the reaction CHC(C)O* → CCO* + CH* on Mo(110) by r2SCAN+rVV10//rev-vdW-DF2 (remark: the same calculation in rev-vdW-DF2 missed its lab check) → activation barrier from the adsorbed reactant 0.51 eV